DFT results

SCAN predicts that SnHfZr (P4/nmm, tetragonal) (remark: doubtful: it includes the strain energy of another functional's geometry) has a formation energy of -0.5 eV/atom.